Computed values

According to DFT (LDA), a MgHgZnS3(010) slab (Imm2) (6.0 Å film) has an electron affinity χ of 4.35 eV.

At the DFT-PBEsol level, the (001) surface of WHg2TlF6 (Immm) (9.7 Å film) shows an E_vac − EF of 3.93 eV.

According to DFT-r2SCAN, HfSc7As4 (I-42m) has a formation energy from the elements of -1.07 eV atom⁻¹.

According to DFT-r2SCAN, a Cs2N3Br(100) slab (P4/mbm) (12.5 Å film) has a calculated electronic band gap of 4.54 eV.